PBEsol on rescaled r²SCAN geometries gives cleavage on the (100) plane of SrTiO3 [Pm-3m] (cubic perovskite structure, cut between atomic planes 1.95 Å apart, with Sr and O outermost on one side and Ti and O on the other) (remark: not checked against measurements; in r2SCAN the structure is unstable, or nearly so, even before it's strained) a maximum traction under rigid separation (estimated at the r2SCAN peak-traction opening) of 20.5 GPa. r2SCAN meta-GGA predicts that mode I cleavage on (10-11) in carborundum (SiC) [P63mc, #186] (4H polytype, cleaved between atomic layers 0.48 Å apart, giving one Si-terminated and one C-terminated surface) (remark: not checked against measurements) has a critical cleavage stress σc for rigid separation of 65.1 GPa and a separation δ at maximum traction of 0.6 Å. r2SCAN meta-GGA gives mode I cleavage on (111) in zirconium(IV) carbide (ZrC) [Fm-3m, #225] (cleavage between adjacent Zr and C planes spaced 1.36 Å apart) (remark: not checked against measurements; r2SCAN probably overstates the clean faces' magnetism) a critical cleavage stress σc for rigid separation of 66.9 GPa.